Simulation summary

Within DD-r²SCAN, Si on Y's site in cubic Y2O3 (Ia-3) (on the Y site with 6 O neighbours at a mean 2.28 Å, net spin 1 μB at charge +2 and 0 μB at charge +1) is found to have an ε(+2/+1) − Ev of 1.45 eV and an Ec − ε(+2/+1) of 5.36 eV.

Within r²SCAN+rVV10 with HSE06 band edges, Er substituting for Mo in 2H-MoSe2 (remark: the carriers may be the host's own; this method missed its lab check; 4f levels left out) is found to have an ε(0/-1) − Ev of 0.34 eV, an Ec − ε(0/-1) of 1.06 eV, an ε(-1/-2) − Ev of 0.77 eV and an Ec − ε(-1/-2) of 0.62 eV.

Co adatom on freestanding monolayer 1T-SnS2 was studied in r²SCAN+rVV10 with spin–orbit coupling (remark: the adatom has sunk in, nearly as a split interstitial; such values missed their lab check), where its ε(+1/0) − Ev equals 1.31 eV, its Ec − ε(+1/0) equals 0.65 eV and its ε(+1/0) − E_vac equals -5.80 eV.

Within HSE06 + a hydrogenic model with r²SCAN's band mass, S on P's site in Ga3AlP4 (P-43m) (an ordered alloy) (remark: this method missed its lab check) is found to have an ε(+1/0) − Ev of 2.25 eV and an Ec − ε(+1/0) of 0.04 eV.